HSE06 run on AsP, V_P^× in a sheet, 32-atom cell, P-rich (remark: doubtful: it includes the strain energy of another functional's geometry) finished: E_f = 2.4 eV
HSE06 run on Y8SiTe3Se3 [R-3m] finished: electronic density of states near the Fermi level (within about 0.4 eV) = 0.368 states/eV per atom
vdW-DF3-opt1 run on Mg2Sc3Ni3 [P63/mcm] finished: electronic density of states near the Fermi level (within about 0.4 eV) = 0.802 states/eV per atom
r2SCAN+rVV10 run on FeAl5 [Pmma] finished: electronic density of states near the Fermi level (within about 0.4 eV) = 0.329 states/eV per atom
r²SCAN run on Zr5TaCoGa2 [Ama2], far pair finished: minimum distance between the two tantalum atoms = 4.676 angstrom
HSEsol run on V2Pt3 [I4/mmm], (1 1 0) slab, 5.7 Å film (remark: doubtful: it includes the strain energy of another functional's geometry) finished: surface energy σ = 3.0 J m⁻²
GGA-PBEsol run on Rb2PdBr3I [Amm2] finished: electron band mass = 0.74 mₑ
r²SCAN run on Ti3W3Al2 [R32], (10-10) slab, 10.2 Å film finished: work function Φ = 4.0 eV
LDA run on Ga2Se5 [C2/m] finished: electron band mass = 0.16 mₑ
r²SCAN run on TiRuIrSn [I-4m2], Al_Sn, 1 in 8 finished: substitution energy = -1.5 eV
GGA-PBEsol run on HfZrTi3N5 [I4mm] finished: electronic density of states near the Fermi level (within about 0.4 eV) = 0.401 states/eV per atom, Hill shear modulus = 181.0 GPa, polycrystalline Young's modulus (Hill) = 446.9 GPa, c11 = 521.4 GPa, c12 = 211.8 GPa, c13 = 119.6 GPa
GGA-PBEsol run on Rh5Sn [C2/m], (0 1 0) slab, 7.8 Å film finished: surface energy σ = 2.2 J m⁻²